Calculated properties

B_C near the interface of SiO2 with the polar (0001) and (000-1) faces of 4H-SiC (1.3 Å inside 4H-SiC from interface 1, SiO2/4H-SiC on the (0001) Si face) was studied in HISS (remark: one site in one model; the same calculation in HSE06 missed its lab check), where its thermodynamic charge-state transition energy (0/-1) measured from the valence band top of 4H-SiC equals 0.91 eV.